| Compound | Symmetry | System | Theory | Remark | Result |
|---|---|---|---|---|---|
| C2H6Zn | P2_1/c | external pressure of 2 GPa | PET-OMat-S+D3(BJ) (machine-learned potential) | - | lowest zone-center optical phonon frequency (negative if imaginary) 70.55 cm-1 |
| Cs2O8SrTe2 | R-3m | - | SevenNet-l3i5 (machine-learned potential) | - | lowest zone-center optical phonon frequency (negative if imaginary) -54.35 cm-1 |
| Al4V | I4/m | - | PET-OMat-S (machine-learned potential) | - | lowest zone-center optical phonon frequency (negative if imaginary) 200.2 cm-1 |
| Zr4N2O5 | I4cm | -2% biaxial strain in the (110) plane | DFT (r2SCAN) | - | lowest zone-center optical phonon frequency (negative if imaginary) 133.2 cm-1; ⟨ε_∞⟩ 5.978; direction-averaged n(0) 2.445 |
| Br2HgPb2S2 | C2/m | - | DFT (LDA) | doubtful: it relaxed to a cell whose proportions differ from the given one's by over 8% | lowest zone-center optical phonon frequency (negative if imaginary) 31.88 cm-1 |
| CuNi2Pb | Fm-3m | - | hybrid DFT (HSE06) | - | lowest zone-center optical phonon frequency (negative if imaginary) 142.3 cm-1 |
| LiRuSiV | F-43m | - | DFT (PBEsol) | - | lowest zone-center optical phonon frequency (negative if imaginary) 250.3 cm-1 |
| AgCuIn4 | C2/m | - | PET-OMat-S (machine-learned potential) | - | lowest zone-center optical phonon frequency (negative if imaginary) 30.85 cm-1 |
| Bi2SO6 | Cmce | - | MACE-MPA-0 (machine-learned potential) | - | lowest zone-center optical phonon frequency (negative if imaginary) -626.2 cm-1 |
| Al3Pd2Sc | P6/mmm | - | DFT (PBEsol) | - | lowest zone-center optical phonon frequency (negative if imaginary) -41.96 cm-1 |
| Ga4Ni | P3_121 | - | SevenNet-l3i5 (machine-learned potential) | - | lowest zone-center optical phonon frequency (negative if imaginary) 39.27 cm-1 |
| Mo8Pd | I4/mmm | - | SevenNet-0 (machine-learned potential) | - | lowest zone-center optical phonon frequency (negative if imaginary) 62.27 cm-1 |
| TaPd2Au | I4/mmm | - | HISS | - | lowest zone-center optical phonon frequency (negative if imaginary) 113.7 cm-1 |
| Cd2HgO3 | Imm2 | - | GAM | - | lowest zone-center optical phonon frequency (negative if imaginary) 49.61 cm-1 |
| Sr2HfTiSe6 | P4mm | - | SevenNet-0 (machine-learned potential) | - | lowest zone-center optical phonon frequency (negative if imaginary) -79.33 cm-1 |
| AuKO8Se2 | P-1 | - | DFT (PBEsol) | - | lowest zone-center optical phonon frequency (negative if imaginary) 54.90 cm-1; ⟨ε_∞⟩ 3.052; E_onset (α = 10 μm⁻¹) 2.637 eV; optical reflectance for 589 nm light 14.35 %; optical constant n at 589 nm 2.219; extinction coefficient κ (λ = 589 nm) 0.003 |